{"formula": "YHfIn", "sg": "P4/nmm", "xc": "r2SCAN", "mean Bader charge on yttrium atoms [e]": 1.57, "mean Bader charge on hafnium atoms [e]": 0.37, "mean Bader charge on indium atoms [e]": -1.94}